DFT results

Compound; Symmetry; Method; Mean atomic volume [Å³/atom]
Ni5ZrO4(BO3)2; Pnma; r2SCAN; 9.7
KAg7B24O40; P1, no. 1; r²SCANh; 9.3
ZrTaN3 (zirconium tantalum nitride); Pnma, no. 62; r2SCAN; 10.6
Ti3Nb2B6 (titanium niobium boride); Cmmm, no. 65; PBEsol; 10.1